- (0 0 1)-oriented monoclinic WMg₃O₆ surface in P2₁/c, no. 14, 11.3 Å thick film: HSE06 EA 2.22 eV
- (1 1 0)-oriented tetragonal Au₈Ge surface in I4/mmm, no. 139, 18.5 Å thick film: HSE03 (remark: doubtful: it includes the strain energy of another functional's geometry) E_surf 0.95 J m⁻²
- YLu2Sc3Pd6 in Immm: HSE06 volume 19.4 Å³/atom
- (1 1 0)-oriented orthorhombic PdBaS₂ surface in Cmcm, no. 63, 5.7 Å thick film: HSE06 E_vac − E_VBM 4.20 eV
- orthorhombic SnZrS₃Se in Pmn2₁, no. 31: rMS-RPBEl (remark: doubtful) harmonic average of the effective mass of holes over crystal directions 0.491 mₑ
- hexagonal MnTaGe in P6̄2m, no. 189, Nb dopant on a Ta site, substituted fraction x = 1/9: HSE06 (remark: doubtful: it includes the strain energy of another functional's geometry) ΔE_sub -0.79 eV
- (0 0 1)-oriented monoclinic Fe₄B₃ surface in C2/c, no. 15, 7.4 Å thick film: PBEsol work function Φ 4.64 eV
- monoclinic Pd₃IrNb₄Si₄ in Pm, no. 6, Al dopant on a Si site (site 4 of 4), substituted fraction x = 1/8: HSE06 density of states within about 0.4 eV of the Fermi energy 0.364 states/eV per atom
- trigonal ordered SnS₀.₇₅Se₀.₅Te₀.₇₅ in P3m1, no. 156, neutral S on the Sn site (site 1 of 4), supercell of 36 atoms: r2SCAN+D3(BJ) mean outward displacement of first-shell atoms from the defect site 0.055 Å, largest host-atom relaxation distance 0.270 Å
- (1 0 0)-oriented orthorhombic Hg₂CdSe₂Te surface in Cmc2₁, no. 36, 6.6 Å thick film: HISS EA 3.79 eV
- monoclinic Hf₆C₅O in C2/m, no. 12, neutral Hf monovacancy (site 1 of 2), 36-atom simulation cell, with respect to the elemental phases: PET-OMat-S (machine-learned potential) formation energy 6.21 eV
- GdTe2 in P4/nmm, (100) surface, 8.8 Å film: PBEsol+SOC E_vac − E_VBM 4.92 eV
- tetragonal ZrHfN₂O in I4mm, no. 107: TPSSh computed E_gap 2.53 eV
- Sc4RuRh2Sn in R-3m, Bi substituting for Sn, 1 in 4: r2SCAN density of states within about 0.4 eV of the Fermi energy 0.459 states/eV per atom
- (1 0 0)-oriented tetragonal Mn₂BaGe₂ surface in I4/mmm, no. 139, 4.0 Å thick film: r2SCAN (remark: doubtful: it includes the strain energy of another functional's geometry) E_surf 1.00 J m⁻²
- orthorhombic AgSbS in Pnma, no. 62, N dopant on a S site, substituted fraction x = 1/8: HSE06 computed maximum gap around the Fermi energy 0.428 eV, computed occupied-unoccupied gap 0.000 eV
- hexagonal zinc telluride (ZnTe) in P6₄22, no. 181, As dopant on a Zn site, substituted fraction x = 1/12: r2SCAN ΔE_sub 2.26 eV
- In5AlAs4Sb2 in P3m1, neutral In vacancy (site 2 of 5), 36-atom cell, from the pure elements: r2SCAN formation energy 3.67 eV
- cubic FeTl₂LiF₆ in Fm3̄m, no. 225: LDA largest atomic spin magnetic moment 4.062 μB
- monoclinic TiZr₂SiO₈ in Pm, no. 6: PBEsol electron effective mass 4.05 mₑ
- NbWMn4 in F-43m, neutral N interstitial, 24-atom cell, from the pure elements: PBEsol formation energy -0.09 eV
- rhombohedral ordered Cd₀.₂₅Zn₀.₇₅Te in R3m, no. 160, neutral Te monovacancy (site 1 of 4), 32-atom simulation cell, with respect to the elemental phases: PBEsol formation energy 2.82 eV
- ordered SnS₁.₂Se₀.₈, N dopant on a S site (site 2 of 3) in a sheet, substituted fraction x = 1/12: HSE06 (remark: doubtful) E_vac − E_VBM 6.67 eV
- γ-MoC in P-6m2, Zr substituting for Mo, 1 in 18: HSE06 density of states within about 0.4 eV of the Fermi energy 0.217 states/eV per atom